We ran RPBE on TaCaO₂N in Pmc2₁, #26 and found that its enthalpy of formation is -2.22 eV per atom.

When GdCd₄O₁₀B₃ in Cm, #8 is calculated with vdW-DF3-opt2, the enthalpy of formation is -2.16 eV per atom.

We ran r2SCAN+D4 on Au₂V in Cmcm, #63 and found that its enthalpy of formation is -0.17 eV per atom.

When rock salt HfC is calculated with HSEsol, the enthalpy of formation is -1.07 eV per atom. As measured, HfC (Fm-3m) has a formation enthalpy of -227 kJ/mol (298 K, combustion calorimetry).

When Na₂O in Fm3̄m, #225 is calculated with PBE0, the enthalpy of formation is -1.21 eV per atom. Experimentally, it has a formation enthalpy of -418 kJ/mol (C1 (antifluorite), 298 K).

We ran r2SCANh on LiYbW2O8 in P2/c and found that its enthalpy of formation is -2.67 eV per atom.

When rock salt SrSe is calculated with optB86b-vdW, the enthalpy of formation is -2.15 eV per atom. Measurements on SrSe (Fm-3m) find a formation enthalpy of -95 kcal/mol (NaCl type, 298 K).

When α-Cs₃Sb₂Cl₉ in P321, #150 is calculated with rev-vdW-DF2, the enthalpy of formation is -1.60 eV per atom.

When B20 MnSi is calculated with HSEsol, the enthalpy of formation is -0.11 eV per atom. In the lab, it shows a formation enthalpy of -58.8 kJ/mol (298 K).

When CuSr₂O₂Br₂ in I4/mmm, #139 is calculated with r2SCAN+rVV10, the enthalpy of formation is -2.23 eV per atom.

When NiLaC₂ in Amm2, #38 is calculated with BEEF-vdW, the enthalpy of formation is -0.25 eV per atom.

When Ga₄Pb₄GeS₁₂ in P4̄2₁c, #114 is calculated with r2SCAN0, the enthalpy of formation is -0.78 eV per atom.